DFT results

IrO2 in No. 136, N at a vacancy trap on the O sublattice, N with 3 Ir and 1 O neighbors by PBEsol on rescaled r²SCAN geometries (remark: not checked against measurements) -> vacancy trapping energy of interstitial nitrogen neglecting zero-point energy (positive when trapping is favorable) 5.44 eV, E_b(N–vacancy) for interstitial N (positive = bound, incl. r²SCAN ZPE) 5.45 eV
Mo2C in Pbcn, N trapped at a vacancy of C, N next to 6 Mo by PBEsol on rescaled r²SCAN geometries (remark: not checked against measurements; the lowest interstitial has a host atom off its site, which may take a high barrier to reach; in the undisturbed crystal it would dissolve less, bind to vacancies more strongly and perhaps move faster) -> vacancy trapping energy of interstitial nitrogen neglecting zero-point energy (positive when trapping is favorable) 2.06 eV, E_b(N–vacancy) for interstitial N (positive = bound, incl. r²SCAN ZPE) 2.06 eV
W2C in No. 162, N at a vacancy trap on the C sublattice, lowest-energy C site, N coordinated to 6 W by r²SCAN+rVV10 on rescaled r²SCAN geometries (remark: not checked against measurements; the lowest interstitial has a host atom off its site, which may take a high barrier to reach; in the undisturbed crystal it would dissolve less, bind to vacancies more strongly and perhaps move faster; includes the vacancy's move to another kind of site) -> vacancy trapping energy of interstitial nitrogen neglecting zero-point energy (positive when trapping is favorable) 1.13 eV, E_b(N–vacancy) for interstitial N (positive = bound, incl. r²SCAN ZPE) 1.13 eV